Computed values

Crystal  Space group  System  Method  Remark  Result
wurtzite GaN  -  Mn–Ca defect pair (Mn$_{Ga}$–Ca$_{Ga}$), charge -1, spin 2, about Cs symmetry, nucleus: N with 1 Mn at 1.87 Å, 2 Ga at 1.91 Å and 1 Ca at 2.26 Å, 1.87 Å from the atom with the most spin  HSE06 hybrid DFT  -  ¹⁴N principal hyperfine coupling constant (smallest in magnitude) -0.24 MHz; intermediate-magnitude principal value of the ¹⁴N hyperfine tensor 1.55 MHz; A(¹⁴N) principal value (largest in magnitude) -5.55 MHz; core polarisation term of the ¹⁴N isotropic HFCC 0.99 MHz
Rh  Fm$\bar{3}$m, #225  randomly placed Sb atoms on Rh sites, 12.0 per 100 lattice sites, atoms at rest, averaged over directions  LDA + Kubo-Greenwood on PBEsol geometries  -  residual electrical resistivity 46.7 micro-ohm cm; concentration-normalised residual resistivity of the defects 3.9 μΩ cm per % of sites
reaction ZrF* + H* → Zr* + HF* on Al-terminated D023-ZrAl3(110)  -  -  r²SCAN+rVV10//rev-vdW-DF2  this method puts whole depositions too far uphill  energy change of the surface reaction, each species adsorbed on its own 2.68 eV
Ga-Zn-O in the amorphous phase (Ga:Zn at. ratio 1:1)  -  O atom (bonded to 1 Ga and 2 Zn; 3.20 Å from the defect) at interstitial H (charge -1; as a hydroxyl; nearest metals Zn at 2.3 Å, Zn at 2.5 Å, Zn at 2.6 Å, Zn at 2.6 Å and Ga at 2.8 Å)  r2SCAN meta-GGA  not checked against measurements; a learned potential made the glass; metals trap two of the electrons; without the cell's charged background, about 0.2 eV higher per unit of positive charge; with the core hole its sign may differ  initial-state ΔBE(O 1s) vs. the O mean in the defect-free film -0.23 eV; initial-state O 1s core-level binding energy shift relative to the same atom in the defect-free structure 0.08 eV